Computed values

- monoclinic BaCF (C2/m), (010) surface, 4.3 Å thick layer: PBEsol+D3 valence band maximum below the vacuum level 4.04 eV
- tetragonal BeNaP (P4/nmm), (100) surface, 9.4 Å thick layer: HSE06 valence band maximum below the vacuum level 4.04 eV
- CrPO5 (P4/n), sheet, 1 layer: HSE06 valence band maximum below the vacuum level 9.03 eV
- triclinic HgS2Sn (P-1), (001) surface, 9.2 Å thick layer: LDA valence band maximum below the vacuum level 6.34 eV